rock-salt CaSe (Fm-3m), (001) surface, 14.7 Å film by DFT (PBE) → surface energy γ 0.37 J m⁻²
(100) tetragonal FeCoNi surface (No. 107), d_slab = 6.2 Å by DFT (PBE) → surface energy γ 2.34 J m⁻²
(100) tetragonal SbSe3 surface (No. 123), d_slab = 5.8 Å by DFT (PBEsol) → surface energy γ 0.31 J m⁻²
(001) rock-salt SrS surface, d_slab = 12.1 Å by DFT (PBEsol) (remark: doubtful: it includes the strain energy of another functional's geometry) → surface energy γ 0.45 J m⁻²